Simulation summary

compound & system & functional & remark & parent bulk phase energy with the monoclinic (P21/c) bulk set to zero [meV per cation] \\
\hline
unsupported 6-cation-layer (001) slab cleaved from ferroelectric o-ZrO2 (Pca21) & polar axis c, with 1 NH3 taken up on each face per 27 Å² cell, faces named by its polarization as cut & one-shot HSE06 on r2SCAN+rVV10 orbitals and geometries & not checked against measurements & 62.4 \\
free-standing (010) slab of nonpolar orthorhombic (Pbcn) Hf0.5Zr0.5O2 with 2 cation layers & indexed on a 4.9 × 5.7 × 5.2 Å cell, Hf and Zr in alternate planes, bare & one-shot HSE06 on r2SCAN+rVV10 orbitals and geometries & not checked against measurements & 82.2 \\
a free-standing (111) film of 5 cation layers cut from cubic (Fm-3m) HfO2 & with 4 H2O taken up on each face per 44 Å² cell & r2SCAN on r2SCAN+rVV10 geometries & not checked against measurements & 233.2 \\